Calculations on Mn3CoSi4 (R3) with WC (remark: doubtful: it includes the strain energy of another functional's geometry) yield a ΔH_f of -0.55 eV atom⁻¹.
With GGA-PBE, we obtain for NaAgAs (P63/mmc) a ΔH_f of -0.15 eV atom⁻¹.
With MACE-MPA-0 (machine-learned potential), we obtain for beta-cesium trichlorochromate(II) (remark: not the ground state) a ΔH_f of -1.52 eV atom⁻¹.
Calculations on YReSi (P4/nmm) with GGA-PBEsol yield a ΔH_f of -0.53 eV atom⁻¹.
With GGA-PBE, we obtain for CaHfCu7Hg3 (Pm) (remark: doubtful: it includes the strain energy of another functional's geometry) a ΔH_f of 0.01 eV atom⁻¹.
With GGA-PBE, we obtain for ordered Sc0.5Ga0.5N (P3m1) a ΔH_f of -1.00 eV atom⁻¹.
Calculations on a nanosheet of ordered Mg0.5Zn0.5Cl2 with GGA-PBEsol yield a ΔH_f of -1.55 eV atom⁻¹.
Calculations on Na2Be2AsSb (P-6m2) with PBE+D3(BJ) yield a ΔH_f of -0.22 eV atom⁻¹.
With GGA-PBE, we obtain for WVO4 (Cmmm) (remark: not the ground state; doubtful: it includes the strain energy of another functional's geometry) a ΔH_f of -2.17 eV atom⁻¹.
With LDA, we obtain for Ni6GaSn (P-6m2) a ΔH_f of -0.28 eV atom⁻¹.
With r²SCAN, we obtain for ordered ZrSe0.75S0.25 (Pm-3m) a ΔH_f of -1.25 eV atom⁻¹.
Calculations on Sn2CdZnO4 (Pm) with GGA-PBE yield a ΔH_f of -1.16 eV atom⁻¹.
With LDA, we obtain for SnCO4 (P4/nbm) a ΔH_f of -1.23 eV atom⁻¹.
With PET-OMat-S (machine-learned potential), we obtain for MnFeIr3Ni3 (P-4m2) a ΔH_f of -0.11 eV atom⁻¹.
With r²SCAN, we obtain for ErZrC2 (R-3m) a ΔH_f of -0.74 eV atom⁻¹.
With PET-OMat-S (machine-learned potential), we obtain for MoCo2Ni (Pmm2) a ΔH_f of 0.05 eV atom⁻¹.
With GGA-PBEsol, we obtain for ordered GaP0.6As0.4 (I-4m2) a ΔH_f of -0.36 eV atom⁻¹.
With LDA, we obtain for HfTi2O6 (I4/mmm) a ΔH_f of -3.53 eV atom⁻¹.
With GGA-PBE, we obtain for PbSnO2Te (I4mm) a ΔH_f of -0.80 eV atom⁻¹.
With LDA, we obtain for TiSSe (P3m1) (remark: doubtful: it includes the strain energy of another functional's geometry) a ΔH_f of -1.32 eV atom⁻¹.
Calculations on InBNP (Cm) with PW91 (remark: doubtful: it includes the strain energy of another functional's geometry) yield a ΔH_f of 0.12 eV atom⁻¹.
Calculations on RhPtCo3Al10 (Pm) with r²SCAN yield a ΔH_f of -0.51 eV atom⁻¹.
With SevenNet-l3i5 (machine-learned potential), we obtain for Mn3Sb (Pm-3m) a ΔH_f of 0.03 eV atom⁻¹.
Calculations on PtPdSi2 (P21/m) with GGA-PBE (remark: doubtful: it includes the strain energy of another functional's geometry) yield a ΔH_f of -0.57 eV atom⁻¹.
With rev-vdW-DF2, we obtain for ZrPt2Se6 (P-3m1) a ΔH_f of -0.71 eV atom⁻¹.
With PET-OMAD-S (machine-learned potential), we obtain for YGaAl2N4 (C2/m) a ΔH_f of -1.07 eV atom⁻¹.
Calculations on orthorhombic dicobalt silicide (ferromagnetic configuration) with r2SCAN+rVV10 (remark: doubtful: it includes the strain energy of another functional's geometry) yield a ΔH_f of -0.36 eV atom⁻¹. As measured, Co2Si (Pnma) has a formation enthalpy of -27.6 kcal/mol, or -0.399 eV/atom (298 K, listed as formation energy).
With GGA-PBE, we obtain for ZrSnPtSe6 (R3) (remark: doubtful: it includes the strain energy of another functional's geometry) a ΔH_f of -0.62 eV atom⁻¹.
Calculations on EuPdRhGe2 (P4/nmm) with PBE+U yield a ΔH_f of -0.73 eV atom⁻¹.
Calculations on SnCSe4 (C2/m) with MACE-MPA-0 (machine-learned potential) yield a ΔH_f of 0.27 eV atom⁻¹.
With PET-OMAD-S (machine-learned potential), we obtain for ScInAlN3 (C2/c) a ΔH_f of -0.97 eV atom⁻¹.
Calculations on WSnS3Se (P3m1) with PET-OMAD-S (machine-learned potential) (remark: doubtful: it includes the strain energy of another functional's geometry) yield a ΔH_f of -0.37 eV atom⁻¹.